First-principles data

compound, space group, case, theory, remark, result
Pt4Si (platinum silicide), P4/nmm, "(100) surface plane, 7.9 Å slab", HSEsol, doubtful: it includes the strain energy of another functional's geometry, surface energy per unit area 2.02 J m⁻²
intermetallic Co2Ni3Pt5Cu6, P1, -, MACE-MPA-0 (machine-learned potential), -, bulk modulus B0 179 GPa